Simulation summary

ωB97M-V/SMD//B3LYP-D4 predicts that Si–C bond cleavage by HF in the low-k organosilicate cluster model Si(OSiH$_{3}$)(OH)$_{2}$-CH$_{3}$ in aqueous solution (3 additional explicit water molecules, 1 M etchant, associative mechanism) (remark: this method missed its lab check) has an electronic energy of the reactant complex relative to the separated reactants of -36.6 kJ/mol, an electronic energy of the first transition state relative to the separated reactants (Si-F forms and 4 H transfers) of 55.6 kJ/mol, an electronic energy of the intermediate relative to the separated reactants (adduct) of -17.3 kJ/mol, an electronic energy of the second transition state relative to the separated reactants (Si-C breaks and 3 H transfers) of 106.8 kJ/mol and an electronic energy of the product complex relative to the separated reactants of -139.4 kJ/mol. ωB97M-V/SMD//B3LYP-D4 gives the aqueous cleavage of the Ge-O bond of GeH(GeH3)2-OH (a cluster model of germanium) by H2O2 (keeping its O-O bond) (3 additional explicit water molecules, 1 M etchant, associative mechanism) (remark: this method missed its lab check) an electronic energy of the reactant complex relative to the separated reactants of -39.9 kJ/mol, an electronic energy of the first transition state relative to the separated reactants (Ge-O forms and 2 H transfers) of 44.6 kJ/mol, an electronic energy of the intermediate relative to the separated reactants (adduct) of 40.7 kJ/mol, an electronic energy of the second transition state relative to the separated reactants (Ge-O breaks and 2 H transfers) of 41.5 kJ/mol and an electronic energy of the product complex relative to the separated reactants of -39.4 kJ/mol.